Computed values

1. monoclinic ZrO2 [P21/c], Cl on O's site next to interstitial F, charge +2, on the O site with 3 Zr at 2.05 to 2.16 Å: r2SCAN QTAIM charge of a single Zr atom 2.8 Å away from the defect centre 2.67 e, QTAIM charge of a single O atom 2.8 Å away from the defect centre -1.36 e, QTAIM charge of a single O atom 3.0 Å away from the defect centre -1.28 e, QTAIM charge of a single O atom 3.2 Å away from the defect centre -1.33 e, QTAIM charge of a single Zr atom 3.5 Å away from the defect centre 2.65 e, QTAIM charge of a single O atom 3.5 Å away from the defect centre -1.28 e